formula	space group	method	result
CoIrAl₂	P4/mmm	r2SCAN	interband part of Im ε(ω) at a photon energy of 0.5 eV 50; interband part of Im ε(ω) at a photon energy of 0.75 eV 31; interband part of Im ε(ω) at a photon energy of 1 eV 19; interband part of Im ε(ω) at a photon energy of 1.25 eV 16; interband part of Im ε(ω) at a photon energy of 1.5 eV 16; interband part of Im ε(ω) at a photon energy of 2 eV 15
LaPt4Sn12	Im-3	r2SCAN	interband part of Im ε(ω) at a photon energy of 0.5 eV 113; interband part of Im ε(ω) at a photon energy of 0.75 eV 74; interband part of Im ε(ω) at a photon energy of 1 eV 39; interband part of Im ε(ω) at a photon energy of 1.25 eV 23; interband part of Im ε(ω) at a photon energy of 1.5 eV 24; interband part of Im ε(ω) at a photon energy of 2 eV 25
BaRhAl₄Si₂	P4/mmm	r2SCAN	interband part of Im ε(ω) at a photon energy of 0.5 eV 49; interband part of Im ε(ω) at a photon energy of 0.75 eV 28; interband part of Im ε(ω) at a photon energy of 1 eV 23; interband part of Im ε(ω) at a photon energy of 1.25 eV 26; interband part of Im ε(ω) at a photon energy of 1.5 eV 22; interband part of Im ε(ω) at a photon energy of 2 eV 21
VMnB₄	P6/mmm	r2SCAN	interband part of Im ε(ω) at a photon energy of 0.5 eV 40; interband part of Im ε(ω) at a photon energy of 0.75 eV 46; interband part of Im ε(ω) at a photon energy of 1 eV 38; interband part of Im ε(ω) at a photon energy of 1.25 eV 34; interband part of Im ε(ω) at a photon energy of 1.5 eV 27; interband part of Im ε(ω) at a photon energy of 2 eV 19
Pd₃RhTe₂	Ibam	r2SCAN	interband part of Im ε(ω) at a photon energy of 0.5 eV 63; interband part of Im ε(ω) at a photon energy of 0.75 eV 38; interband part of Im ε(ω) at a photon energy of 1 eV 38; interband part of Im ε(ω) at a photon energy of 1.25 eV 30; interband part of Im ε(ω) at a photon energy of 1.5 eV 24; interband part of Im ε(ω) at a photon energy of 2 eV 16
Ba₂AuGa₃Ge₄	P4̄m2	r2SCAN	interband part of Im ε(ω) at a photon energy of 0.5 eV 45; interband part of Im ε(ω) at a photon energy of 0.75 eV 32; interband part of Im ε(ω) at a photon energy of 1 eV 18; interband part of Im ε(ω) at a photon energy of 1.25 eV 17; interband part of Im ε(ω) at a photon energy of 1.5 eV 22; interband part of Im ε(ω) at a photon energy of 2 eV 23
Ni3MoTe4	P-43m	r2SCAN	interband part of Im ε(ω) at a photon energy of 3 eV 10; interband part of Im ε(ω) at a photon energy of 5 eV 9.6
Ag6SeF5	C2/m	r2SCAN	interband part of Im ε(ω) at a photon energy of 0.5 eV 4.6; interband part of Im ε(ω) at a photon energy of 0.75 eV 1.1; interband part of Im ε(ω) at a photon energy of 1 eV 2.3; interband part of Im ε(ω) at a photon energy of 1.25 eV 3.1; interband part of Im ε(ω) at a photon energy of 1.5 eV 3.1; interband part of Im ε(ω) at a photon energy of 2 eV 2.7
YGa₃	R3̄m	r2SCAN	interband part of Im ε(ω) at a photon energy of 3 eV 16; interband part of Im ε(ω) at a photon energy of 5 eV 7.8
alpha-ThNi₂P₂	-	r2SCAN	interband part of Im ε(ω) at a photon energy of 0.5 eV 67; interband part of Im ε(ω) at a photon energy of 0.75 eV 33; interband part of Im ε(ω) at a photon energy of 1 eV 27; interband part of Im ε(ω) at a photon energy of 1.25 eV 23; interband part of Im ε(ω) at a photon energy of 1.5 eV 20; interband part of Im ε(ω) at a photon energy of 2 eV 13
Ba₂CuAu₆Ge	R3̄m	r2SCAN	interband part of Im ε(ω) at a photon energy of 3 eV 7.6; interband part of Im ε(ω) at a photon energy of 5 eV 5.0
Pd₁₅ZnBi₄	P4/mmm	r2SCAN	interband part of Im ε(ω) at a photon energy of 3 eV 12; interband part of Im ε(ω) at a photon energy of 5 eV 7.0
Mg₆Sb₂N	Fm3̄m	r2SCAN	interband part of Im ε(ω) at a photon energy of 3 eV 23; interband part of Im ε(ω) at a photon energy of 5 eV 6.7
Ca₆ZnGa	I4/mmm	r2SCAN	interband part of Im ε(ω) at a photon energy of 0.5 eV 89; interband part of Im ε(ω) at a photon energy of 0.75 eV 38; interband part of Im ε(ω) at a photon energy of 1 eV 27; interband part of Im ε(ω) at a photon energy of 1.25 eV 20; interband part of Im ε(ω) at a photon energy of 1.5 eV 13; interband part of Im ε(ω) at a photon energy of 2 eV 5.1
MgZr₅Al₃	P6₃/mcm	r2SCAN	interband part of Im ε(ω) at a photon energy of 0.5 eV 28; interband part of Im ε(ω) at a photon energy of 0.75 eV 31; interband part of Im ε(ω) at a photon energy of 1 eV 28; interband part of Im ε(ω) at a photon energy of 1.25 eV 28; interband part of Im ε(ω) at a photon energy of 1.5 eV 20; interband part of Im ε(ω) at a photon energy of 2 eV 22
Yb₃Co₂H₁₂	P3̄m1	r2SCAN	interband part of Im ε(ω) at a photon energy of 3 eV 1.8; interband part of Im ε(ω) at a photon energy of 5 eV 7.0
LuFe₂B₂	I4/mmm	r2SCAN	interband part of Im ε(ω) at a photon energy of 0.5 eV 32; interband part of Im ε(ω) at a photon energy of 0.75 eV 36; interband part of Im ε(ω) at a photon energy of 1 eV 32; interband part of Im ε(ω) at a photon energy of 1.25 eV 27; interband part of Im ε(ω) at a photon energy of 1.5 eV 25; interband part of Im ε(ω) at a photon energy of 2 eV 23
Ca₄Ag₃Al	Pmm2	r2SCAN	interband part of Im ε(ω) at a photon energy of 3 eV 3.3; interband part of Im ε(ω) at a photon energy of 5 eV 3.2
TiCoIr₂	P4/mmm	r2SCAN	interband part of Im ε(ω) at a photon energy of 3 eV 33; interband part of Im ε(ω) at a photon energy of 5 eV 8.8
TiPt5	Cmmm	r2SCAN	interband part of Im ε(ω) at a photon energy of 0.5 eV 103; interband part of Im ε(ω) at a photon energy of 0.75 eV 49; interband part of Im ε(ω) at a photon energy of 1 eV 39; interband part of Im ε(ω) at a photon energy of 1.25 eV 36; interband part of Im ε(ω) at a photon energy of 1.5 eV 37; interband part of Im ε(ω) at a photon energy of 2 eV 43
La₆Rh₄Pd	I4̄2m	r2SCAN	interband part of Im ε(ω) at a photon energy of 3 eV 17; interband part of Im ε(ω) at a photon energy of 5 eV 7.7
Ag3Au4In2	C2/m	r2SCAN	interband part of Im ε(ω) at a photon energy of 3 eV 5.8; interband part of Im ε(ω) at a photon energy of 5 eV 3.9
VNi₄Zn₃	P4/mmm	r2SCAN	interband part of Im ε(ω) at a photon energy of 0.5 eV 56; interband part of Im ε(ω) at a photon energy of 0.75 eV 60; interband part of Im ε(ω) at a photon energy of 1 eV 41; interband part of Im ε(ω) at a photon energy of 1.25 eV 31; interband part of Im ε(ω) at a photon energy of 1.5 eV 28; interband part of Im ε(ω) at a photon energy of 2 eV 19
ScMgCo4B4	P4/mmm	r2SCAN	interband part of Im ε(ω) at a photon energy of 0.5 eV 31; interband part of Im ε(ω) at a photon energy of 0.75 eV 37; interband part of Im ε(ω) at a photon energy of 1 eV 42; interband part of Im ε(ω) at a photon energy of 1.25 eV 33; interband part of Im ε(ω) at a photon energy of 1.5 eV 24; interband part of Im ε(ω) at a photon energy of 2 eV 21